First-principles data

r2SCAN meta-GGA gives the (100) surface of Bi3Sb2Te2 (C2/m) (14.4 Å film) an average nearest-neighbor distance of 3.009 Å, a z_max − z_min of the slab's atomic positions of 12.41 Å and a shortest interatomic contact of 2.917 Å.
HSE06 hybrid DFT gives the (11-20) surface of NaLi4NBr2 (R-3m) (7.6 Å film) an average nearest-neighbor distance of 2.213 Å, a z_max − z_min of the slab's atomic positions of 6.356 Å and a shortest interatomic contact of 1.848 Å.
HSE06 hybrid DFT gives the (010) surface of K2AgVS4 (Fddd) (9.6 Å film) an average nearest-neighbor distance of 2.430 Å, a z_max − z_min of the slab's atomic positions of 8.938 Å and a shortest interatomic contact of 2.133 Å.
r2SCAN meta-GGA predicts that the (110) facet of Sc3Ir2Ga4 (C2/m) (7.8 Å thick film) has an average nearest-neighbor distance of 2.567 Å, a z_max − z_min of the slab's atomic positions of 6.684 Å and a shortest interatomic contact of 2.506 Å.
r2SCAN meta-GGA gives the (100) facet of HfSbTe (Immm) (9.6 Å thick film) an average nearest-neighbor distance of 2.860 Å, a z_max − z_min of the slab's atomic positions of 8.541 Å and a shortest interatomic contact of 2.717 Å.
r2SCAN meta-GGA predicts that the (110) facet of TaMn4Al3 (P4/mmm) (8.5 Å thick film) has an average nearest-neighbor distance of 2.608 Å, a z_max − z_min of the slab's atomic positions of 7.495 Å and a shortest interatomic contact of 2.580 Å.
r2SCAN meta-GGA predicts that the (010) surface of YPt2In (P21/m) (10.9 Å film) has an average nearest-neighbor distance of 2.785 Å, a z_max − z_min of the slab's atomic positions of 8.861 Å and a shortest interatomic contact of 2.737 Å.
r2SCAN meta-GGA gives the (110) surface of MgY2Au (P4/mmm) (7.8 Å film) an average nearest-neighbor distance of 3.072 Å, a z_max − z_min of the slab's atomic positions of 5.306 Å and a shortest interatomic contact of 2.950 Å.
r2SCAN meta-GGA gives the (0001) surface of Ni3In (P63/mmc) (8.3 Å film) an average nearest-neighbor distance of 2.504 Å, a z_max − z_min of the slab's atomic positions of 6.686 Å and a shortest interatomic contact of 2.461 Å.
r2SCAN meta-GGA predicts that the (100) facet of schreibersite (Fe2NiP) (8.9 Å thick film) has an average nearest-neighbor distance of 2.253 Å, a z_max − z_min of the slab's atomic positions of 8.957 Å and a shortest interatomic contact of 2.136 Å.
r2SCAN meta-GGA gives the (10-10) surface of KPbBi (P63mc) (12.0 Å film) an average nearest-neighbor distance of 3.223 Å, a z_max − z_min of the slab's atomic positions of 11.39 Å and a shortest interatomic contact of 2.994 Å.
r2SCAN meta-GGA predicts that the (001) facet of Ca3RhCu (Pmmn) (12.9 Å thick film) has an average nearest-neighbor distance of 2.752 Å, a z_max − z_min of the slab's atomic positions of 11.69 Å and a shortest interatomic contact of 2.447 Å.
r2SCAN meta-GGA gives the (100) surface of CaCo2Si2N (I4/mmm) (7.4 Å film) an average nearest-neighbor distance of 2.003 Å, a z_max − z_min of the slab's atomic positions of 5.785 Å and a shortest interatomic contact of 1.698 Å.
rVV10 predicts that a sheet of MnCoTe2 (P-4m2) (1 layer) has an average nearest-neighbor distance of 2.603 Å, an out-of-plane distance between the outermost atoms of 3.662 Å and a cell parameter a of 3.702 Å.
DFT (PBEsol) gives the (100) facet of Fe4Pd5 (I4/mmm) (8.0 Å thick film) an average nearest-neighbor distance of 2.517 Å, a z_max − z_min of the slab's atomic positions of 6.667 Å and a shortest interatomic contact of 2.353 Å.
r2SCAN meta-GGA gives the (10-11) facet of Cu3Si2 (R-3m) (9.3 Å thick film) an average nearest-neighbor distance of 2.406 Å, a z_max − z_min of the slab's atomic positions of 8.720 Å and a shortest interatomic contact of 2.343 Å.